DFT results

formula  symmetry  functional  result
BiPO₄  I4₁/a, tetragonal  an optimally tuned hybrid (PBE-based, with a spin-orbit correction)  calculated excess of the least direct gap over the band gap, by the optimally tuned hybrid 0.02 eV
⅔ CN + ⅓ As on the Si face of 3C-SiC(111) at −3% strain  -  Ours   (LDA)  grafting energy 0.525 eV per site; ionisation potential 9.61 eV; electron affinity 8.52 eV
SiO₂ (ATO, 402 K, 4 bar)  -  PBE-D3(BJ)  energy above the quartz form 8.5 kJ/mol per T
MnBrCl  P3m1, trigonal  r2SCAN+rVV10  net magnetic moment 0.00 μB per atom